DFT results

When VWIr3 (P-1) is calculated with DFT (r2SCAN), the 400–700 nm absorption cross section per volume of a sphere in water in the small-particle limit is 8.0 μm²/μm³ and the 700–1350 nm absorption cross section per volume of a sphere in water in the small-particle limit is 3.1 μm²/μm³.
We ran r2SCAN+rVV10 shifted to the HSE06 gap on Pb2O3 (dilead trioxide) (Cmcm) and found that its static refractive index n(0) is 2.52, its ε∞ is 6.33, its optical constant n at 589 nm is 2.81, its static electronic birefringence is 0.109, its birefringence at 589 nm is 0.127 and its optical absorption edge at 1 μm⁻¹ (direct transitions only) is 2.32 eV.
We ran DFT (r2SCAN) on Ru2AlSi (Fm-3m) and found that its R at λ = 450 nm is 38 %, its R at λ = 550 nm is 31 %, its R at λ = 633 nm is 19 % and its R at λ = 650 nm is 17 %.
We ran DFT (r2SCAN) on Ba2ZnGa3 (Fmmm) and found that its width of the hyperbolic region is 0.00 eV and its average interband ε₂ between 800 and 2500 nm is 27.
When LaAgGa3 (I-4m2) is calculated with DFT (r2SCAN), the avg. Bader vol. (La) is 23.2 Å^3, the avg. Bader vol. (Ag) is 21.3 Å^3 and the avg. Bader vol. (Ga) is 19.2 Å^3.
We ran DFT (r2SCAN) on Ca2Cu3Zn4 (Fmmm) and found that its formation energy from the elements is -0.17 eV per atom.
When Na2LiMnF6 (P2_1/c) is calculated with r2SCAN+U shifted to the HSE06 gap, the refractive index n at 10° from [100] (λ = 589 nm) is 1.44, the nb(589 nm) is 1.47 and the refractive index at 24° from [001] at a wavelength of 589 nm is 1.49.
When AlF3 (aluminium trifluoride) (Cmmm) is calculated with DFT (r2SCAN), the second-order elastic constant C11 is 94.4 GPa, the second-order elastic constant C12 is 79.3 GPa, the second-order elastic constant C13 is 20.7 GPa, the second-order elastic constant C22 is 230 GPa, the second-order elastic constant C23 is 35.0 GPa and the second-order elastic constant C33 is 304 GPa.
When monoclinic RbTaO3 (C2/m) is calculated with DFT (r2SCAN), the second-order elastic constant C44 is 18.8 GPa, the second-order elastic constant C55 is 27.0 GPa, the second-order elastic constant C66 is 33.6 GPa, the second-order elastic constant C15 is 2.0 GPa, the second-order elastic constant C25 is -1.3 GPa and the second-order elastic constant C35 is -17.0 GPa.
When Sc3BiSb2 (Immm) is calculated with r2SCAN+rVV10, the electronic DOS at the Fermi energy is 0.15 per eV per atom.
When Ti2Pd8Au (C2/m) is calculated with DFT (r2SCAN), the avg. Bader vol. (Ti) is 9.4 Å^3, the avg. Bader vol. (Pd) is 16.4 Å^3 and the avg. Bader vol. (Au) is 18.1 Å^3.
We ran DFT (r2SCAN) on ZnTa2O6 (zinc tantalate) (Imm2) and found that its modulus of elasticity in shear is 80.2 GPa, its E is 211 GPa, its Poisson's ratio is 0.32, its mass density is 8.01 g/cm3, its bulk modulus is 191 GPa and its universal elastic anisotropy index is 1.8.
We ran DFT (r2SCAN) on Na3Sr(BO3)2 (P-3m1) and found that its dip position in the reflection spectrum is 580 nm and its reflectivity at the dip is 2 %.
We ran hybrid DFT (HSE06) on CdInBr2F (P2_1/m) and found that its theoretical bandgap is 3.13 eV.
We ran DFT (r2SCAN) on Li5BiO5 (C2/m) and found that its shortest Li–O distance is 1.92 Å and its shortest Bi–O distance is 2.07 Å.
We ran r2SCAN+rVV10 on C11H11ClN2O3 (P-1) and found that its second-order elastic constant C45 is 0.8 GPa, its second-order elastic constant C46 is -2.4 GPa and its second-order elastic constant C56 is 1.1 GPa.